Computed values

- non-crystalline HfO2 carrying 6.7 fluorine atoms per nm² of surface, Cl atom (bonded to Zr, and to 2 Hf of the surface) of intact adsorbed ZrCl4, coverage 0.84 × 10¹⁴ cm⁻²: HSE06 ΔSCF on r²SCAN+rVV10 geometries (remark: its lab check passed, but had no case like this; one small patch, and a learned potential made the glass; the surface is metastable, as it has a lower form; a bond of the surface opens) Cl 2p3/2 BE (vs. E_vac of the adsorbate-free surface, one-point calibration to experiment) 205.05 eV
- hydroxylated α-Al2O3(0001), with 15.3 bridging OH per nm², Cl atom (in Cl2Hf; bonded to Hf; one of 2 alike) of the adsorbed product of the step O-H* + O-HfCl3* → (O)2HfCl2* + HCl (earlier: HfCl4 binds at O-H and loses Cl as HCl), coverage 0.73 per nm²: r²SCAN ΔSCF on r²SCAN+rVV10 geometries (remark: its lab check passed, but had no case like this; the product may have lower forms) Cl 2p3/2 BE (vs. E_vac of the adsorbate-free surface, one-point calibration to experiment) 202.67 eV